DFT results

formula  space group  system  functional  remark  result
LiLa$_{2}$Os  Fm-3m, no. 225  (111) surface plane  r2SCAN+rVV10  perhaps lowered by a distortion  E$_{surf}$ 0.73 J m-2
TaReO$_{6}$  R-3, no. 148  -  r2SCAN meta-GGA  -  r2SCAN electronic dielectric constant 7.95
HfTiN$_{2}$  I4$_{1}$/amd, no. 141  -  r2SCAN meta-GGA  -  density ρ 9.91 g cm⁻³; E$_{compound}$ − E$_{competing}$ phases 39 meV/atom; E$_{coh}$ 7.05 eV/atom; total density of states (TDOS) at E$_{F}$ 0.38 per eV per atom
Sc$_{3}$ZnO  Pm-3m, no. 221  -  r2SCAN meta-GGA  -  E$_{compound}$ − E$_{competing}$ phases -53 meV/atom; total density of states (TDOS) at E$_{F}$ 0.42 per eV per atom
Rh$_{2}$HfSn  Fm-3m, no. 225  (110) surface plane  RPBE  -  DFT (RPBE) adsorption energy for C* 2.14 eV
GaSe (dopant: Be, doping density: 10^16.5/cm³, growth: 900 °C at anion share 0)  -  -  VASP (PBEsol with hybrid band edges)  an upper limit  log10 p (cm^-3) 0.0000
RbCaH3  Pm-3m  -  r2SCAN meta-GGA  -  density ρ 2.32 g cm⁻³; E$_{compound}$ − E$_{competing}$ phases 9 meV/atom; E$_{coh}$ 2.46 eV/atom
Li–O complex in 10-nm-thick Ga$_{21}$In$_{15}$N$_{36}$  -  -  HSE06 multiphonon and radiative capture coefficients in Shockley-Read-Hall statistics  -  log10 SRH carrier lifetime -7.69 s
Na$_{2}$PtH$_{6}$  Fm-3m, no. 225  -  r2SCAN meta-GGA  -  density ρ 4.28 g cm⁻³; E$_{compound}$ − E$_{competing}$ phases -87 meV/atom; E$_{coh}$ 2.86 eV/atom
H$_{3}$CO–Si(O)(O)–CH$_{2}$–Si–Cl dimer under +1.5% strain  -  -  VASP (PBE, half hole)  -  O 1s BE shift 0.49 eV; left-atom Si 2p BE shift 3.13 eV
SiMe3(NHMe), 240 °C  -  -  B3LYP-D3(BJ)  -  TS energy on the oxide surface 0.40 eV; reaction energy on oxide -0.82 eV
GaP-based alloy (GaAs fraction: 33%, dopant: Be, doping level: 10^19.15/cm³, growth temp.: 900 °C, anion share: 0.5)  -  -  HSE (33% exact exchange) defect energies in mass action  -  log10 p (cm^-3) 19.15; decimal logarithm of the compensation charge density in cm⁻³ 16.57; dopant supersaturation -0.157 eV
rubidium zirconate (Rb$_{2}$ZrO$_{3}$)  Cmcm, no. 63  ion: Bi3+  r2SCAN with spin-orbit coupling, ΔSCF scaled to measurement  -  A-band (¹S_0 → ³P_1) absorption energy E$_{A}$ of trivalent bismuth 3.05 eV
Ni9Cd2B9  Cmcm  -  r2SCAN meta-GGA  -  atomic volume 9.2 Å³ per atom
Y$_{3}$Ni$_{2}$Si$_{3}$  Cmcm, no. 63  He at an interstitial site (He$_{\mathrm{i}}$)  r2SCAN meta-GGA  -  E$_{bind}$ (single He interstitial) -1.26 eV; volume occupied by a single inserted He atom 2.9 Å³; total magnetic moment of the cell with one extra He atom relative to the pristine cell 0.00 Bohr magnetons
Be-doped Al$_{26}$Ga$_{10}$N$_{36}$  -  -  VASP (PBE+U)  -  E$_{t}$ − E$_{v}$ 0.9994 eV; log₁₀ of the hole capture coefficient C$_{p}$ -5.01 cm³/s; E$_{PL}$ 2.78 eV; radiative capture coefficient C$_{n}$ 0.178 10⁻¹³ cm³/s
BaOsSi  P4/nmm, no. 129  -  DFT (PBE)  -  net magnetization 0.00 μB/atom
BN: monolayer hexagonal BN with 2 C and 1 Si added, and 1 B and 1 N removed, structure abffad  -  -  r2SCAN meta-GGA  -  energy referenced to the starting point -2.79 eV
BaCu$_{2}$Ga  R-3m, no. 166  -  r2SCAN meta-GGA  -  calculated bandgap energy 0.00 eV
CuGaSiTe$_{4}$  I-4, no. 82  (110) surface plane, against: TiO2  band alignment (HSE06, as a correction to r2SCAN+rVV10)  -  HSE06 electron injection barrier from rutile TiO$_{2}$ at the most stable facet 0.85 eV; hole barrier height from rutile TiO$_{2}$ (HSE06) -2.68 eV; HSE06 minimum band offset relative to rutile TiO$_{2}$ -2.68 eV
Li$_{4}$TaO$_{4}$F  C2/m, no. 12  -  r2SCAN+rVV10  -  net magnetization 0.00 μB/atom
CaDySi  Pnma, no. 62  -  r2SCAN meta-GGA  4f moments left out; the magnetic order is undecided  net magnetization 0.33 μB/atom
GaSb (dopant: Zn, doping density: 10^19/cm³, growth: 700 °C at anion share 0)  -  -  VASP (PBEsol with hybrid band edges)  -  log10 p (cm^-3) 19.23; acceptor ionisation energy 0.0107 eV; dopant supersaturation -0.449 eV
CsRu$_{2}$P$_{2}$  I4/mmm, no. 139  -  r2SCAN+rVV10  -  density ρ 5.87 g cm⁻³; E$_{compound}$ − E$_{competing}$ phases -81 meV/atom; E$_{coh}$ 4.98 eV/atom; total density of states (TDOS) at E$_{F}$ 0.47 per eV per atom